First-principles data

Within vdW-DF, NiCoB2 in P2_1/m ([100] axis strained uniaxially by -1.5%) is found to have a density of states N(E) averaged over approximately EF ± 0.2 eV of 0.480 states/eV per atom.